Simulation summary

crystal, symmetry, system, theory, remark, result
β-Si3N4, #176, "Ta replacing Si (Ta_Si), ground-state configuration in each charge state", hybrid DFT (HSE06), the spin is unsure; not checked against measurements, "change in charged-state formation energy at EF = VBM, q = -1, hydrostatic ΔV/V = -1.5% 278 meV; change in charged-state formation energy at EF = VBM, q = -1, hydrostatic ΔV/V = +1.5% -274 meV; strain-induced shift in formation energy under -2% in-plane biaxial strain on (001), q = -1, EF = E_VBM 467 meV; strain-induced shift in formation energy under +2% in-plane biaxial strain on (001), q = -1, EF = E_VBM -451 meV; E_form(ε = -1%) − E_form(ε = 0), uniaxial σ ∥ [100], q = -1, EF = EV, lowest-energy orientation -10 meV; E_form(ε = +1%) − E_form(ε = 0), uniaxial σ ∥ [100], q = -1, EF = EV, lowest-energy orientation -155 meV"
rutile GeO2, #136, "As replacing Ge (As_Ge), ground-state configuration in each charge state", hybrid DFT (HSE06), not checked against measurements, "change in charged-state formation energy at EF = VBM, q = +1, hydrostatic ΔV/V = -1.5% -18 meV; change in charged-state formation energy at EF = VBM, q = +1, hydrostatic ΔV/V = +1.5% 14 meV; strain-induced shift in formation energy under -2% in-plane biaxial strain on (001), q = +1, EF = E_VBM -30 meV; strain-induced shift in formation energy under +2% in-plane biaxial strain on (001), q = +1, EF = E_VBM -29 meV; formation energy relative to the unstrained crystal at -1% strain under [100] uniaxial stress, charge +1, Fermi energy at the valence band edge -7 meV; formation energy relative to the unstrained crystal at +1% strain under [100] uniaxial stress, charge +1, Fermi energy at the valence band edge -6 meV"
diamond cubic Si, -, "Sc interstitial (Sc_i), ground-state configuration in each charge state", hybrid DFT (HSE06), the spin is unsure, "hydrostatic strain-induced shift in formation energy for charge state q = 0 at ΔV/V = -1.5% 101 meV; hydrostatic strain-induced shift in formation energy for charge state q = 0 at ΔV/V = +1.5% -97 meV; change in defect formation energy at -2% biaxial strain in the (001) plane, most favorable orientation, charge state 0 172 meV; formation energy at -1% strain under [110] uniaxial stress relative to the unstrained crystal, charge state 0, energetically most favourable orientation 33 meV; formation energy at +1% strain under [110] uniaxial stress relative to the unstrained crystal, charge state 0, energetically most favourable orientation -45 meV"
zinc-blende GaP, F-43m, "vacancy of Ga next to interstitial H, in its lowest form at each charge", hybrid DFT (HSE06), not checked against measurements, "hydrostatic strain-induced shift in formation energy for charge state q = 0 at ΔV/V = -1.5% -30 meV; hydrostatic strain-induced shift in formation energy for charge state q = 0 at ΔV/V = +1.5% 12 meV; change in defect formation energy at -2% biaxial strain in the (001) plane, most favorable orientation, charge state 0 -111 meV; change in defect formation energy at +2% biaxial strain in the (001) plane, most favorable orientation, charge state 0 -45 meV; formation energy at -1% strain under [110] uniaxial stress relative to the unstrained crystal, charge state 0, energetically most favourable orientation -35 meV; formation energy at +1% strain under [110] uniaxial stress relative to the unstrained crystal, charge state 0, energetically most favourable orientation -16 meV"
wurtzite AlN, P63mc, "C on N's site, in its lowest form at each charge", hybrid DFT (HSE06), not checked against measurements, "change in charged-state formation energy at EF = VBM, q = -1, hydrostatic ΔV/V = -1.5% 87 meV; change in charged-state formation energy at EF = VBM, q = -1, hydrostatic ΔV/V = +1.5% -88 meV; strain-induced shift in formation energy under -2% in-plane biaxial strain on (001), q = -1, EF = E_VBM 370 meV; strain-induced shift in formation energy under +2% in-plane biaxial strain on (001), q = -1, EF = E_VBM -389 meV; E_form(ε = -1%) − E_form(ε = 0), uniaxial σ ∥ [100], q = -1, EF = EV, lowest-energy orientation 71 meV; E_form(ε = +1%) − E_form(ε = 0), uniaxial σ ∥ [100], q = -1, EF = EV, lowest-energy orientation -71 meV"
m-ZrO2, -, "F-vacancy pair (F_O–Va_Zr), ground-state configuration in each charge state", hybrid DFT (HSE06), not checked against measurements, "change in charged-state formation energy at EF = VBM, q = -3, hydrostatic ΔV/V = -1.5% 136 meV; change in charged-state formation energy at EF = VBM, q = -3, hydrostatic ΔV/V = +1.5% -106 meV; strain-induced shift in formation energy under -2% in-plane biaxial strain on (001), q = -3, EF = E_VBM 417 meV; strain-induced shift in formation energy under +2% in-plane biaxial strain on (001), q = -3, EF = E_VBM -396 meV; formation energy relative to the unstrained crystal at -1% strain under [100] uniaxial stress, charge -3, Fermi energy at the valence band edge 140 meV; formation energy relative to the unstrained crystal at +1% strain under [100] uniaxial stress, charge -3, Fermi energy at the valence band edge -147 meV"
wurtzite GaN, P63mc, "Al on Ga's site next to interstitial F, in its lowest form at each charge", hybrid DFT (HSE06), not checked against measurements, "change in charged-state formation energy at EF = VBM, q = -1, hydrostatic ΔV/V = -1.5% 117 meV; change in charged-state formation energy at EF = VBM, q = -1, hydrostatic ΔV/V = +1.5% -114 meV; strain-induced shift in formation energy under -2% in-plane biaxial strain on (001), q = -1, EF = E_VBM 155 meV; strain-induced shift in formation energy under +2% in-plane biaxial strain on (001), q = -1, EF = E_VBM -298 meV; E_form(ε = -1%) − E_form(ε = 0), uniaxial σ ∥ [100], q = -1, EF = EV, lowest-energy orientation -16 meV; E_form(ε = +1%) − E_form(ε = 0), uniaxial σ ∥ [100], q = -1, EF = EV, lowest-energy orientation -73 meV"
α-quartz SiO2, P3221, "interstitial Ag, in its lowest form at each charge", hybrid DFT (HSE06), the supercell may bias an open shell's anisotropy; not checked against measurements, "change in charged-state formation energy at EF = VBM, q = +2, hydrostatic ΔV/V = -1.5% 23 meV; change in charged-state formation energy at EF = VBM, q = +2, hydrostatic ΔV/V = +1.5% -10 meV; strain-induced shift in formation energy under -2% in-plane biaxial strain on (001), q = +2, EF = E_VBM 100 meV; strain-induced shift in formation energy under +2% in-plane biaxial strain on (001), q = +2, EF = E_VBM -33 meV; E_form(ε = -1%) − E_form(ε = 0), uniaxial σ ∥ [100], q = +2, EF = EV, lowest-energy orientation -11 meV; E_form(ε = +1%) − E_form(ε = 0), uniaxial σ ∥ [100], q = +2, EF = EV, lowest-energy orientation -8 meV"
HfO2, Pca21, "Si on Hf's site, in its lowest form at each charge", hybrid DFT (HSE06), the supercell may bias an open shell's anisotropy; not checked against measurements, "change in charged-state formation energy at EF = VBM, q = +1, hydrostatic ΔV/V = -1.5% -50 meV; change in charged-state formation energy at EF = VBM, q = +1, hydrostatic ΔV/V = +1.5% 20 meV; strain-induced shift in formation energy under -2% in-plane biaxial strain on (001), q = +1, EF = E_VBM -129 meV; strain-induced shift in formation energy under +2% in-plane biaxial strain on (001), q = +1, EF = E_VBM -77 meV; formation energy relative to the unstrained crystal at -1% strain under [100] uniaxial stress, charge +1, Fermi energy at the valence band edge 54 meV; formation energy relative to the unstrained crystal at +1% strain under [100] uniaxial stress, charge +1, Fermi energy at the valence band edge -82 meV"
CsCl-type NiAl, -, Ti replacing Al (Ti_Al), DFT-PBEsol, not checked against measurements, change in defect formation energy at -1.5% volumetric strain under hydrostatic deformation 50 meV; change in defect formation energy at +1.5% volumetric strain under hydrostatic deformation -47 meV; formation energy shift under -2% in-plane biaxial strain on (001) 54 meV; formation energy shift under +2% in-plane biaxial strain on (001) -31 meV; change in defect formation energy at -1% strain under uniaxial stress along [100] 8 meV; change in defect formation energy at +1% strain under uniaxial stress along [100] -6 meV
theta-CuAl2, #140, Ir replacing Cu (Ir_Cu), DFT-PBEsol, not checked against measurements, change in defect formation energy at -1.5% volumetric strain under hydrostatic deformation 43 meV; change in defect formation energy at +1.5% volumetric strain under hydrostatic deformation -38 meV; formation energy shift under -2% in-plane biaxial strain on (001) 78 meV; formation energy shift under +2% in-plane biaxial strain on (001) -61 meV; change in defect formation energy at -1% strain under uniaxial stress along [100] 12 meV; change in defect formation energy at +1% strain under uniaxial stress along [100] -11 meV
zinc-blende GaAs, -, "As-vacancy pair (As_Ga–Va_Ga), ground-state configuration in each charge state", hybrid DFT (HSE06), -, "change in charged-state formation energy at EF = VBM, q = -2, hydrostatic ΔV/V = -1.5% -79 meV; strain-induced change in formation energy of the defect in charge state -2 with the Fermi level at the valence band maximum, most favourable orientation, (001) biaxial strain of -2% -323 meV; E_form(ε = -1%) − E_form(ε = 0), uniaxial σ ∥ [110], q = -2, EF = EV, lowest-energy orientation -160 meV; E_form(ε = +1%) − E_form(ε = 0), uniaxial σ ∥ [110], q = -2, EF = EV, lowest-energy orientation -59 meV"
Cu2O, #224, "Cl-H pair (Cl_O–H_i), ground-state configuration in each charge state", hybrid DFT (HSE06), the supercell may bias an open shell's anisotropy; not checked against measurements, "change in charged-state formation energy at EF = VBM, q = -1, hydrostatic ΔV/V = -1.5% 5 meV; strain-induced change in formation energy of the defect in charge state -1 with the Fermi level at the valence band maximum, most favourable orientation, (001) biaxial strain of -2% -81 meV; E_form(ε = -1%) − E_form(ε = 0), uniaxial σ ∥ [110], q = -1, EF = EV, lowest-energy orientation -74 meV; E_form(ε = +1%) − E_form(ε = 0), uniaxial σ ∥ [110], q = -1, EF = EV, lowest-energy orientation -59 meV"
beta-Ga2O3, C2/m, "Ca on Ga's site, in its lowest form at each charge", hybrid DFT (HSE06), not checked against measurements, "change in charged-state formation energy at EF = VBM, q = -1, hydrostatic ΔV/V = -1.5% 217 meV; change in charged-state formation energy at EF = VBM, q = -1, hydrostatic ΔV/V = +1.5% -216 meV; strain-induced shift in formation energy under -2% in-plane biaxial strain on (001), q = -1, EF = E_VBM 435 meV; strain-induced shift in formation energy under +2% in-plane biaxial strain on (001), q = -1, EF = E_VBM -565 meV; formation energy relative to the unstrained crystal at -1% strain under [100] uniaxial stress, charge -1, Fermi energy at the valence band edge 50 meV; formation energy relative to the unstrained crystal at +1% strain under [100] uniaxial stress, charge -1, Fermi energy at the valence band edge -52 meV"
InGaZnO4, #10, "Zn on the In site (Zn_In), cation-ordered phase, lowest-total-energy configuration at each defect charge", hybrid DFT (HSE06), the supercell may bias an open shell's anisotropy; not checked against measurements, hydrostatic strain-induced shift in formation energy for charge state q = 0 at ΔV/V = -1.5% -78 meV; hydrostatic strain-induced shift in formation energy for charge state q = 0 at ΔV/V = +1.5% 70 meV; formation enthalpy change of the defect in charge state 0 with -2% equibiaxial strain in the (001) plane -231 meV; formation enthalpy change of the defect in charge state 0 with +2% equibiaxial strain in the (001) plane 154 meV; ΔEf (q = 0) at -1% strain under uniaxial stress along [100] -18 meV; ΔEf (q = 0) at +1% strain under uniaxial stress along [100] 12 meV
4H-SiC, -, "Se replacing C (Se_C), ground-state configuration in each charge state", hybrid DFT (HSE06), not checked against measurements, "hydrostatic strain-induced shift in formation energy for charge state q = 0 at ΔV/V = -1.5% 322 meV; hydrostatic strain-induced shift in formation energy for charge state q = 0 at ΔV/V = +1.5% -316 meV; formation enthalpy change of the defect in charge state 0 with -2% equibiaxial strain in the (001) plane 802 meV; formation enthalpy change of the defect in charge state 0 with +2% equibiaxial strain in the (001) plane -826 meV; formation energy at -1% strain under [100] uniaxial stress relative to the unstrained crystal, charge state 0, energetically most favourable orientation 130 meV; formation energy at +1% strain under [100] uniaxial stress relative to the unstrained crystal, charge state 0, energetically most favourable orientation -182 meV"
zinc-blende InP, #216, "P on the In site (P_In), ground-state configuration in each charge state", hybrid DFT (HSE06), -, "change in charged-state formation energy at EF = VBM, q = +2, hydrostatic ΔV/V = -1.5% -85 meV; change in charged-state formation energy at EF = VBM, q = +2, hydrostatic ΔV/V = +1.5% 80 meV; strain-induced change in formation energy of the defect in charge state +2 with the Fermi level at the valence band maximum, most favourable orientation, (001) biaxial strain of -2% 36 meV; strain-induced change in formation energy of the defect in charge state +2 with the Fermi level at the valence band maximum, most favourable orientation, (001) biaxial strain of +2% 345 meV; E_form(ε = -1%) − E_form(ε = 0), uniaxial σ ∥ [110], q = +2, EF = EV, lowest-energy orientation 76 meV; E_form(ε = +1%) − E_form(ε = 0), uniaxial σ ∥ [110], q = +2, EF = EV, lowest-energy orientation 88 meV"
CaF2, Fm-3m, "Na on Ca's site, in its lowest form at each charge", hybrid DFT (HSE06), the supercell may bias an open shell's anisotropy; not checked against measurements, "change in charged-state formation energy at EF = VBM, q = +1, hydrostatic ΔV/V = -1.5% 48 meV; change in charged-state formation energy at EF = VBM, q = +1, hydrostatic ΔV/V = +1.5% -54 meV; strain-induced change in formation energy of the defect in charge state +1 with the Fermi level at the valence band maximum, most favourable orientation, (001) biaxial strain of -2% 38 meV; strain-induced change in formation energy of the defect in charge state +1 with the Fermi level at the valence band maximum, most favourable orientation, (001) biaxial strain of +2% -70 meV; E_form(ε = -1%) − E_form(ε = 0), uniaxial σ ∥ [110], q = +1, EF = EV, lowest-energy orientation 5 meV; E_form(ε = +1%) − E_form(ε = 0), uniaxial σ ∥ [110], q = +1, EF = EV, lowest-energy orientation -7 meV"
MgO, #225, "N-vacancy pair (N_O–Va_Mg), ground-state configuration in each charge state", hybrid DFT (HSE06), the supercell may bias an open shell's anisotropy; not checked against measurements, "change in charged-state formation energy at EF = VBM, q = -1, hydrostatic ΔV/V = -1.5% 77 meV; change in charged-state formation energy at EF = VBM, q = -1, hydrostatic ΔV/V = +1.5% -82 meV; strain-induced change in formation energy of the defect in charge state -1 with the Fermi level at the valence band maximum, most favourable orientation, (001) biaxial strain of -2% 21 meV; strain-induced change in formation energy of the defect in charge state -1 with the Fermi level at the valence band maximum, most favourable orientation, (001) biaxial strain of +2% -268 meV; E_form(ε = -1%) − E_form(ε = 0), uniaxial σ ∥ [110], q = -1, EF = EV, lowest-energy orientation -22 meV; E_form(ε = +1%) − E_form(ε = 0), uniaxial σ ∥ [110], q = -1, EF = EV, lowest-energy orientation -137 meV"
CuAu-I ordered InGaAs2, #115, "vacancy-H pair (Va_Ga–H_i), ordered alloy, ground-state structure in each charge state", hybrid DFT (HSE06), not checked against measurements, "hydrostatic strain-induced shift in formation energy for charge state q = 0 at ΔV/V = -1.5% -28 meV; hydrostatic strain-induced shift in formation energy for charge state q = 0 at ΔV/V = +1.5% -18 meV; formation enthalpy change of the defect in charge state 0 with -2% equibiaxial strain in the (001) plane -41 meV; formation enthalpy change of the defect in charge state 0 with +2% equibiaxial strain in the (001) plane -142 meV; strain-induced shift in formation energy for the lowest-energy defect orientation, uniaxial stress along tetragonal [100], -1% strain, q = 0 -15 meV; strain-induced shift in formation energy for the lowest-energy defect orientation, uniaxial stress along tetragonal [100], +1% strain, q = 0 -36 meV"
cubic Sc2O3, Ia-3, "vacancy of O next to a vacancy of O, in its lowest form at each charge", hybrid DFT (HSE06), the supercell may bias an open shell's anisotropy; not checked against measurements, "change in charged-state formation energy at EF = VBM, q = +1, hydrostatic ΔV/V = -1.5% 5 meV; change in charged-state formation energy at EF = VBM, q = +1, hydrostatic ΔV/V = +1.5% -16 meV; strain-induced change in formation energy of the defect in charge state +1 with the Fermi level at the valence band maximum, most favourable orientation, (001) biaxial strain of -2% 30 meV; strain-induced change in formation energy of the defect in charge state +1 with the Fermi level at the valence band maximum, most favourable orientation, (001) biaxial strain of +2% 19 meV; E_form(ε = -1%) − E_form(ε = 0), uniaxial σ ∥ [110], q = +1, EF = EV, lowest-energy orientation -21 meV; E_form(ε = +1%) − E_form(ε = 0), uniaxial σ ∥ [110], q = +1, EF = EV, lowest-energy orientation -16 meV"
Ni, #225, Ag substitutional (Ag_Ni), RPBE, this method missed its lab check, change in defect formation energy at -1.5% volumetric strain under hydrostatic deformation 124 meV; change in defect formation energy at +1.5% volumetric strain under hydrostatic deformation -119 meV; formation energy shift under -2% in-plane biaxial strain on (111) 242 meV; formation energy shift under +2% in-plane biaxial strain on (111) -220 meV; change in defect formation energy at -1% strain under uniaxial stress along [100] 23 meV; change in defect formation energy at +1% strain under uniaxial stress along [100] -23 meV
FeSi-type CoSi, -, Rh replacing Co (Rh_Co), DFT-PBEsol, not checked against measurements, change in defect formation energy at -1.5% volumetric strain under hydrostatic deformation 119 meV; change in defect formation energy at +1.5% volumetric strain under hydrostatic deformation -113 meV; formation energy shift under -2% in-plane biaxial strain on (001) 205 meV; formation energy shift under +2% in-plane biaxial strain on (001) -172 meV; change in defect formation energy at -1% strain under uniaxial stress along [100] 35 meV; change in defect formation energy at +1% strain under uniaxial stress along [100] -32 meV
bixbyite In2O3, -, "H-O pair (H_i–O_i), ground-state configuration in each charge state", hybrid DFT (HSE06), the pair may not be bound; the supercell may bias an open shell's anisotropy; not checked against measurements, "change in charged-state formation energy at EF = VBM, q = +2, hydrostatic ΔV/V = -1.5% 228 meV; change in charged-state formation energy at EF = VBM, q = +2, hydrostatic ΔV/V = +1.5% -224 meV; strain-induced change in formation energy of the defect in charge state +2 with the Fermi level at the valence band maximum, most favourable orientation, (001) biaxial strain of -2% 341 meV; strain-induced change in formation energy of the defect in charge state +2 with the Fermi level at the valence band maximum, most favourable orientation, (001) biaxial strain of +2% -320 meV; E_form(ε = -1%) − E_form(ε = 0), uniaxial σ ∥ [110], q = +2, EF = EV, lowest-energy orientation 25 meV; E_form(ε = +1%) − E_form(ε = 0), uniaxial σ ∥ [110], q = +2, EF = EV, lowest-energy orientation -93 meV"